{"formula": "cubic Ag₂O", "sg": "Pn3̄m", "experiment": "band gap = 1.2 eV", "xc": "HSE06 hybrid DFT", "calculated smallest direct gap [eV]": 1.239}
{"formula": "CrAsO₄", "sg": "Cmcm", "xc": "DFT (PBEsol)", "remark": "not the ground state", "magnetic moment [μB per atom]": 0.50}